Calculated properties

crystal & case & theory & van der Waals gap between the facing atomic planes of layers 7 and 8 from the bottom [Å] \\
\hline
an 8-layer stack of H-MoTe2 in AbA BcB CaC AbA BcB CaC AbA BcB stacking & sites lettered from the bottom, anions in capitals & r2SCAN+rVV10 & 3.575 \\